Calculated properties

Compound  Symmetry  Case  Method  Remark  Result
cubic diamond (carbon)  -  point defect Na_C, charge -2, spin 1/2, about C3v symmetry, nucleus: C with 4 C at 1.52 to 1.55 Å, 2.23 Å from the atom with the most spin, mean of 3 alike  DD-PBE0 on HSE06 geometries  -  carbon-13 contact hyperfine coupling 42.8 MHz; dipolar ¹³C hyperfine coupling constant T (A∥ = a_iso + 2T) 4.43 MHz; spin-up minus spin-down electron count in the atom's Voronoi cell 0.038 electrons
4H-silicon carbide  -  Al_Si–F_i, 4H polytype, charge -1, spin 1/2, on the hexagonal site of Si, about C1 symmetry, nucleus: C with 3 Si at 1.83 to 1.90 Å, with the most spin  DFT-HSE06  this charge is never the stable one  carbon-13 contact hyperfine coupling 58.1 MHz; dipolar ¹³C hyperfine coupling constant T (A∥ = a_iso + 2T) 57.7 MHz; spin-up minus spin-down electron count in the atom's Voronoi cell 0.618 electrons; Ns↑ − Ns↓ in the atom's PAW sphere 0.019 electrons; p-projected spin magnetization within the atom's PAW sphere 0.323 electrons
alpha-alumina  -  C_Al–Zn_Al, charge +1, spin 1/2, about C1 symmetry, nucleus: C with 3 O at 1.28 to 1.30 Å, part of the defect, 2.83 Å from the atom with the most spin  DD-PBE0 on HSE06 geometries  -  carbon-13 contact hyperfine coupling -0.11 MHz; dipolar ¹³C hyperfine coupling constant T (A∥ = a_iso + 2T) 0.83 MHz; spin-up minus spin-down electron count in the atom's Voronoi cell 0.000 electrons
alpha-quartz silica  P3221  C_Si–Zr_Si, charge +1, spin 1/2, about C1 symmetry, nucleus: C with 3 O at 1.25 to 1.30 Å, part of the defect, 2.61 Å from the atom with the most spin  r2SCAN on HSE06 geometries  in a test radical the isotropic part was over 25% off the all-electron value  carbon-13 contact hyperfine coupling -0.33 MHz; dipolar ¹³C hyperfine coupling constant T (A∥ = a_iso + 2T) 1.01 MHz
boron nitride  F-43m  C_B–H_i, charge +1, spin 1/2, about C3v symmetry, nucleus: C with 1 H at 1.27 Å and 3 N at 1.44 Å, part of the defect and with the most spin  r2SCAN on HSE06 geometries  in a test radical the isotropic part was over 25% off the all-electron value  carbon-13 contact hyperfine coupling 179 MHz; dipolar ¹³C hyperfine coupling constant T (A∥ = a_iso + 2T) 75.3 MHz